{"compound": "surface reaction Ta(NH3)Br(a) → Ta(NH2)Br(a) + H(a) on the N termination of ε-TaN(10-11)", "method": "optB88-vdW//rev-vdW-DF2", "remark": "this method puts whole depositions too far uphill", "reaction energy (each species adsorbed separately) [eV]": -1.55}
{"compound": "Ru(0001) (clean surface)", "system": "reaction Ta(NMe2)5 → Ta(NMe2)4* + NMe2* (Ta(NMe2)5 = pentakis(dimethylamido)tantalum) at a full inhibitor layer of bis(dimethylamino)dimethylsilane (bound by SiMe2(NMe2)2 → SiC6H17N2* + ½ H2; 1.9 per nm²), less one molecule per cell,, 1.57 nm² cell", "method": "r2SCAN+rVV10", "remark": "not checked against measurements; the inhibitors move aside, over an unknown barrier", "reaction energy (from the separated reactants to the adsorbed products) [eV]": -1.31}
{"compound": "hydroxylated m-ZrO2(-111) slab carrying 4.5 bridging OH per nm²", "system": "reaction O-H* + HfCpCl3 → O-HfCl3* + CpH (HfCpCl3 = trichloro(cyclopentadienyl)hafnium), 1.33 nm² cell", "method": "rev-vdW-DF2//r2SCAN+rVV10", "remark": "not checked against measurements", "reaction energy (from the separated reactants to the adsorbed products) [eV]": -1.85, "reaction energy (from the separated reactants to the separated products) [eV]": -1.53, "desorption energy of the gaseous product [eV]": 0.33}
{"compound": "reaction Mo(cyclo[CCHCHCHCH])(Cp)* → Mo(Cp)* + cyclo[CCHCHCHCH]* on Mo(321)", "method": "optB88-vdW//rev-vdW-DF2", "remark": "this method puts whole depositions too far uphill", "reaction energy (each species adsorbed separately) [eV]": -0.06}
{"compound": "H loss from cyclo[CH2CH2CH2CHCH]* to the surface, giving cyclo[CH2CH2CHCHCH]* + H*, on Al/Ni-terminated NiAl(110)", "method": "r2SCAN+rVV10//rev-vdW-DF2", "remark": "not checked against measurements", "reaction energy (each species adsorbed separately) [eV]": 0.24}
{"compound": "hydroxylated wurtzite ZnO(0001), with 5.6 bridging OH per nm²", "system": "etch step *Zn + *OH + HBr(g) → *Zn-Br + H2O(g) (HBr turning OH into H2O), 1.08 nm² cell", "method": "RPBE//r2SCAN+rVV10", "remark": "not checked against measurements; the polar slab has an unscreened field", "reaction energy (from the separated reactants to the separated products) [eV]": -1.09, "reaction energy (from the separated reactants to the separated products, at the best site found) [eV]": -1.37, "reaction energy (from the separated reactants to the adsorbed products, before desorption) [eV]": -1.70}
{"compound": "reaction Al(iPr-amd)(C2H5)2* → Al(iPr-amd)(C2H5)* + C2H5* on Al/Co-terminated CoAl(110)", "system": "iPr-amd: N,N'-diisopropylacetamidinate", "method": "r2SCAN+rVV10//rev-vdW-DF2", "remark": "this method puts whole depositions too far uphill; the slab's lower magnetic state isn't used", "reaction energy (each species adsorbed separately) [eV]": -0.93}
{"compound": "dissociation of adsorbed SiFI3 into SiFI2* and I* on Si-terminated t-MoSi2(112) (tetragonal)", "method": "RPBE//rev-vdW-DF2", "remark": "not checked against measurements; an adsorbate has partly split", "reaction energy (each species adsorbed separately) [eV]": -0.53}